Computed values

r²SCAN gives YPdAl (Pnma) a cell length a of 6.942 Å, a lattice parameter b of 4.447 Å, a c lattice constant of 7.701 Å, a volumetric mass density of 6.210 g/cc, a mean distance to the closest neighbouring atom of 2.684 Å and a minimum interatomic distance of 2.598 Å.
PBEsol predicts that Fe₄Ir₂GaGe (P-4m2) has a cell length a of 4.137 Å and a c lattice constant of 5.842 Å.
HSE06+D3 predicts that AgGaP₂S₆ (C2) has a cell length a of 6.041 Å, a lattice parameter b of 10.47 Å, a c lattice constant of 6.892 Å, a volumetric mass density of 3.434 g/cc, a mean distance to the closest neighbouring atom of 2.141 Å and a ∠(a, c) of the conventional cell of 106.6 deg.
r2SCAN+rVV10 gives Mo₄SSe₄Te₃ (Cm) a cell length a of 27.53 Å, a lattice parameter b of 3.372 Å and a c lattice constant of 5.833 Å.